Calculated properties

formula	case	functional	remark	net energy change after the Cl impact: relaxed slab with the Cl plus whatever left it at rest, minus pristine slab plus free Cl [eV]
rearranged NH2/NH-functionalized a-Si3N4 surface	one impact of a neutral 25 eV Cl atom, perpendicular impact, aimed 1.12 Å laterally from a N atom lying 4.2 Å beneath the top and 0.41 Å from a Si atom 5.2 Å beneath the top, 0 K slab	r²SCAN	not checked against measurements; one trajectory, not a mean; a learned potential made the glass	-1.19